{"formula": "Cd2HgSSe2", "sg": "Cmc21", "case": "(100) surface, 12.8 Å film", "xc": "DFT (r2SCAN)", "VBM depth below vacuum [eV]": 5.90}
{"formula": "(110) Y3NbRu4 surface", "sg": "P4/mmm, no. 123", "case": "film thickness 9.3 Å", "xc": "DFT-PBEsol", "γ_surf [J m⁻²]": 1.80}
{"formula": "La3PtTe2", "case": "(100) slab, approximately 9 Å thick, indexed in the unit cell of the ordered structure", "xc": "HISS", "remark": "doubtful: this k-mesh is coarse for a metal", "work function Φ [eV]": 2.99}
{"formula": "(010) SrAg2InGa surface", "sg": "Imm2, no. 44", "case": "film thickness 8.9 Å", "xc": "rMS-RPBEl", "work function Φ [eV]": 3.27}
{"formula": "(001) Co5Ni2 surface", "sg": "C2/m, no. 12", "case": "film thickness 10.8 Å", "xc": "DFT (r2SCAN)", "electronic density of states near the Fermi level (within about 0.2 eV) [states/eV per atom]": 0.826, "DOS spin polarization near EF [%]": -65.09, "largest atomic spin magnetic moment [Bohr magnetons]": 2.175}
{"formula": "PbZnSe2", "sg": "P6_3mc, no. 186", "case": "two-dimensional (2D) nanosheet, 1L", "xc": "rev-vdW-DF2", "remark": "doubtful", "VBM depth below vacuum [eV]": 3.46}
{"formula": "HgPbO3", "sg": "R-3, no. 148", "xc": "MACE-MPA-0 (machine-learned potential)", "enthalpy of formation [eV/atom]": -0.75}
{"formula": "(110) ZnBr2 surface", "sg": "I-42d, no. 122", "case": "film thickness 6.1 Å", "xc": "PET-OMAD-S (machine-learned potential)", "γ_surf [J m⁻²]": 0.22}
{"formula": "(110) WIr2In surface", "sg": "P4/mmm, no. 123", "case": "film thickness 16.1 Å", "xc": "DFT (r2SCAN)", "average nearest-neighbour interatomic distance [Å]": 2.700, "z_max − z_min of the slab's atomic positions [Å]": 15.41, "shortest interatomic distance [Å]": 2.553}
{"formula": "ScRu6P4", "sg": "P-6m2", "case": "neutral P vacancy (9-fold site), 33-atom cell", "xc": "rMS-RPBEl", "electronic density of states near the Fermi level (within about 0.4 eV) [states/eV per atom]": 0.622}
{"formula": "In2CuMnS4", "sg": "I-42m, no. 121", "case": "neutral sulfur-site vacancy (VS), vs. pure elements, 32 atoms/cell", "xc": "hybrid DFT (HSE06)", "remark": "doubtful: it includes the strain energy of another functional's geometry", "formation energy [eV]": 0.36}
{"formula": "tetragonal Nb4N3", "case": "scandium on the niobium site (ScNb) (4-fold site), 1-in-20 replacement", "xc": "r2SCAN+SOC", "remark": "doubtful: it includes the strain energy of another functional's geometry", "ΔE_sub [eV]": -0.73}
{"formula": "Y2Nb2C3", "sg": "P-1", "case": "neutral Y-on-Nb antisite, 35-atom cell, from the pure elements", "xc": "DFT-PBEsol", "formation energy [eV]": 1.09}
{"formula": "Sr2P", "sg": "Fd-3m, no. 227", "xc": "MACE-MPA-0 (machine-learned potential)", "Hill-averaged shear modulus GH [GPa]": 11.71, "isotropic Young's modulus in the Voigt–Reuss–Hill (VRH) scheme [GPa]": 29.68, "elastic modulus C11 [GPa]": 34.13, "elastic modulus C12 [GPa]": 14.83, "elastic modulus C44 [GPa]": 13.33, "isotropic Poisson ratio (VRH)": 0.267}
{"formula": "(11-20) ordered Cd0.8Hg0.2Se surface", "sg": "R3m, no. 160", "case": "film thickness 8.6 Å", "xc": "DFT-PBEsol", "CBM depth below vacuum [eV]": 4.47}
{"formula": "(010) Ca2Pd2Bi surface", "sg": "C2/c, no. 15", "case": "film thickness 8.5 Å", "xc": "DFT-PBEsol", "electronic density of states near the Fermi level (within about 0.2 eV) [states/eV per atom]": 0.423}
{"formula": "(11-20) BaGaAl surface", "sg": "P-6m2, no. 187", "case": "film thickness 17.7 Å", "xc": "DFT-PBEsol", "work function Φ [eV]": 3.21}
{"formula": "La2Zn2In", "sg": "P4/mbm, no. 127", "case": "neutral indium-site vacancy (VIn), supercell of 30 atoms", "xc": "DFT (r2SCAN)", "mean outward displacement of first-shell atoms from the defect site [Å]": 0.074, "maximum displacement of a host atom from its unrelaxed position [Å]": 0.079}
{"formula": "(110) Sr2Pd3 surface", "sg": "Cmce, no. 64", "case": "film thickness 9.7 Å", "xc": "DFT (r2SCAN)", "work function Φ [eV]": 3.12}
{"formula": "Zn2AlNO2", "sg": "Cmc2_1, no. 36", "xc": "r2SCAN+D3(BJ)-ATM", "electron effective mass m* [m_e]": 0.27}
{"formula": "Sc2MnGe2", "sg": "P4/mbm", "case": "(100) surface, 13.0 Å film", "xc": "DFT (r2SCAN)", "remark": "not the ground state", "work function Φ [eV]": 3.33}
{"formula": "(010) KO3I surface", "sg": "P2_1/m, no. 11", "case": "film thickness 9.6 Å", "xc": "vdW-DF2", "remark": "doubtful: it includes the strain energy of another functional's geometry", "γ_surf [J m⁻²]": 0.37}
{"formula": "BeNa2SnSe4", "sg": "I-42m, no. 121", "xc": "DFT (r2SCAN)", "cell volume per atom [Å³/atom]": 26.4}
{"formula": "LiSc2RuO6", "sg": "P2_1/c, no. 14", "case": "neutral oxygen-site vacancy (VO) (site 2 of 3), supercell of 40 atoms", "xc": "DFT (r2SCAN)", "remark": "not the ground state", "net μ_spin per cell [Bohr magnetons]": 10, "largest atomic spin magnetic moment [Bohr magnetons]": 1.737}